DFT (PBEsol) run on MoW₂ [Fmmm], (010) face, 11.1 Å film finished: density of states within about 0.2 eV of the Fermi energy = 0.713 states/eV per atom